First-principles data

wurtz-stannite Ag2CdSiS4, biaxial ε∥ = -0.8%, (010) plane; r²SCAN; strain energy per atom: 0.605 meV atom⁻¹; average in-plane stress (σxx + σyy)/2 (tensile > 0): -0.554 GPa
BaTeSe2 (P4mm, No. 99), biaxial ε∥ = -1%, (001) plane; PET-OMAD-S (machine-learned potential); strain energy per atom: 2.250 meV atom⁻¹; average in-plane stress (σxx + σyy)/2 (tensile > 0): -1.263 GPa
MgCdTe2 (P-4m2), +3% biaxial strain in the (001) plane, other dimensions held; PET-MAD-S 1.6 (machine-learned potential); strain energy per atom: 14.01 meV atom⁻¹; average in-plane stress (σxx + σyy)/2 (tensile > 0): 2.082 GPa
Cd3ZnSTe3 (R3m, No. 160), (11-20)-plane biaxial strain: +3%, cell clamped out of plane; PBEsol; strain energy per atom: 17.02 meV atom⁻¹; average in-plane stress (σxx + σyy)/2 (tensile > 0): 2.831 GPa